Calculated properties

Ga2NP (P3m1) / PBEsol / lattice parameter a 3.511 Å / lattice parameter c 11.60 Å / mass density 4.946 g cm⁻³ / mean NN distance 2.081 Å
WMoFeB2 (Cmmm) / PBE / net magnetization 0.34 μB/atom
Ge1 S1 Se1, 2D sheet, using the SnSSe cell parameters / PBE (remark: doubtful) / CBM depth below vacuum 6.51 eV
monoclinic Co1 Ir1 Ni2 Si4 (Pm, #6), under biaxial strain of +1.2% in the (001) plane / PBE / atomic volume 12.9 Å³/atom
cubic Al2 N1 V3 (P4₁32, #213), using the V₃Ga₂N cell parameters / PBE / calculated energy band gap 0.00 eV
Hf2TiSe4Te2 (P3m1), +2.4% biaxial strain in the (0001) plane / rev-vdW-DF2 (remark: doubtful) / DOS within ~0.2 eV of E_F 0.169 states/eV per atom
orthorhombic C1 Ge2 Si2 Sn1 (Imm2, #44), under biaxial strain of -1% in the (001) plane / LDA (remark: doubtful: the k-mesh, or the interpolation on it, may be too coarse) / DOS within ~0.2 eV of E_F 0.231 states/eV per atom
rhombohedral Hf2 Mg1 O6 Zn1 (R3, #146), using the MgZnGe₂O₆ cell parameters / PBEsol / single-crystal elastic constant C33 348.7 GPa / single-crystal elastic constant C44 82.42 GPa / ν (Hill average) 0.394 / longitudinal wave speed c_L in a polycrystal 6.524 km/s / transverse sound velocity v_t of the polycrystalline aggregate 2.729 km/s / Θ_D (elastic) 428.6 K